Computed values

Crystal & Case & Theory & Remark & Vacuum-referenced VBM of the slab's upper half [eV] & Lowest unoccupied state in the upper half of the slab, referenced to the vacuum level [eV] \\
\hline
reconstructed alpha-cristobalite SiO2(101) slab with NH2, 4.9 NH2 per nm² swapped for F & in-plane supercell area: 1.63 nm2 & HSE06//r²SCAN+rVV10 & a rebuilt layer, which a real surface needn't reach; the surface is metastable, as it has a lower form & -10.07 & -1.78 \\